Calculated properties

Ti3Sc6C8 in P-31m was studied in r2SCAN meta-GGA, where its compression modulus equals 162 GPa. Within r2SCAN meta-GGA, a neutral Fe vacancy in MnFe3Al4 in P4/mmm (Fe-rich) is found to have an E_form of 1.37 eV. Within HSE06 hybrid DFT, Sc16EuBa15O40 in Pm is found to have a calculated VBM–CBM gap of 1.59 eV. Li2Sn2Te3 in R-3m was studied in r2SCAN meta-GGA, where its E_f equals -0.62 eV atom⁻¹.